{"compound": "Zr2TaC3", "space_group": "P-3m1", "system": "(10-10) facet, 5.6 Å thick film", "method": "r2SCAN", "average nearest-neighbour interatomic distance [Å]": 2.110, "slab thickness between the outermost nuclei [Å]": 4.305, "smallest interatomic separation [Å]": 2.044}
{"compound": "delta-NbNi3", "system": "(100) facet, 4.2 Å thick film", "method": "r2SCAN", "average nearest-neighbour interatomic distance [Å]": 2.429, "slab thickness between the outermost nuclei [Å]": 2.090, "smallest interatomic separation [Å]": 2.409}
{"compound": "ordered TiPtGe0.5Si0.5", "space_group": "R3m", "system": "(11-20) facet, 6.2 Å thick film", "method": "PBEsol", "average nearest-neighbour interatomic distance [Å]": 2.472, "slab thickness between the outermost nuclei [Å]": 4.385, "smallest interatomic separation [Å]": 2.401}
{"compound": "KLaTi2O6", "space_group": "I-42m", "system": "(100) facet, 11.1 Å thick film", "method": "PBE", "average nearest-neighbour interatomic distance [Å]": 2.008, "slab thickness between the outermost nuclei [Å]": 10.40, "smallest interatomic separation [Å]": 1.786}
{"compound": "manganese phosphide (MnP)", "space_group": "Pnma", "system": "(100) facet, 7.7 Å thick film", "method": "PBEsol", "average nearest-neighbour interatomic distance [Å]": 2.258, "slab thickness between the outermost nuclei [Å]": 6.984, "smallest interatomic separation [Å]": 2.250}
{"compound": "ordered Mg0.5Cd0.5Cl2", "space_group": "P2/c", "system": "nanosheet, 1-layer slab", "method": "PBE+D3(BJ)", "average nearest-neighbour interatomic distance [Å]": 2.540, "geometric thickness (center to center of the outermost atoms) [Å]": 2.886, "length of lattice vector a [Å]": 6.436, "b-axis lattice constant [Å]": 7.473}
{"compound": "yttrium phosphate (YPO4)", "system": "(100) slab, ≈10 Å thick, O → S substitution at the outermost O sites", "method": "PBEsol", "average nearest-neighbour interatomic distance [Å]": 1.725, "geometric thickness (center to center of the outermost atoms) [Å]": 10.47, "distance from a substituted site to the nearest host atom in the film [Å]": 1.978}
{"compound": "MgHgZnTe3", "space_group": "P3m1", "system": "(11-20) surface, 4.5 Å film", "method": "PBEsol", "average nearest-neighbour interatomic distance [Å]": 2.643, "slab thickness between the outermost nuclei [Å]": 2.885, "smallest interatomic separation [Å]": 2.553}
{"compound": "TiNbCN", "space_group": "R3m", "system": "(11-20) facet, 6.2 Å thick film", "method": "PBE", "average nearest-neighbour interatomic distance [Å]": 2.050, "slab thickness between the outermost nuclei [Å]": 4.681, "smallest interatomic separation [Å]": 1.967}
{"compound": "ZrTiN", "space_group": "Cmmm", "system": "(100) surface, 3.5 Å film", "method": "PBEsol", "average nearest-neighbour interatomic distance [Å]": 2.101, "slab thickness between the outermost nuclei [Å]": 2.529, "smallest interatomic separation [Å]": 2.017}
{"compound": "PtSSe", "space_group": "P2_1/m", "system": "nanosheet, 3L", "method": "PBE+D3(BJ)", "average nearest-neighbour interatomic distance [Å]": 2.434, "geometric thickness (center to center of the outermost atoms) [Å]": 12.36, "average spacing between neighboring layers [Å]": 4.866}
{"compound": "ordered Sn0.5Ge0.5S0.5Se0.5", "space_group": "R3m", "system": "(11-20) facet, 6.0 Å thick film", "method": "PBEsol", "average nearest-neighbour interatomic distance [Å]": 2.481, "slab thickness between the outermost nuclei [Å]": 3.969, "smallest interatomic separation [Å]": 2.342}
{"compound": "ordered Cd0.4Zn0.6S", "space_group": "R3m", "system": "(11-20) facet, 4.0 Å thick film", "method": "PBE", "average nearest-neighbour interatomic distance [Å]": 2.332, "slab thickness between the outermost nuclei [Å]": 2.582, "smallest interatomic separation [Å]": 2.262}
{"compound": "α-trititanium pentoxide", "system": "(001) facet, 14.9 Å thick film", "method": "PBEsol", "average nearest-neighbour interatomic distance [Å]": 1.898, "slab thickness between the outermost nuclei [Å]": 13.57, "smallest interatomic separation [Å]": 1.771}
{"compound": "NiZn", "system": "(110) slab, ≈12 Å thick, Zn → Li substitution at the outermost Zn sites", "method": "PBE", "average nearest-neighbour interatomic distance [Å]": 2.477, "geometric thickness (center to center of the outermost atoms) [Å]": 10.20, "distance from a substituted site to the nearest host atom in the film [Å]": 2.586}
{"compound": "MgTe", "space_group": "Fm-3m", "system": "(001) surface, 17.9 Å film", "method": "r2SCAN", "average nearest-neighbour interatomic distance [Å]": 2.902, "slab thickness between the outermost nuclei [Å]": 15.15, "smallest interatomic separation [Å]": 2.819}